First-principles data

Compound, System, Functional, Vacuum work function [eV]
Ag, "slab model of the (0001) surface, thickness ≈ 12 Å", PBEsol, 4.63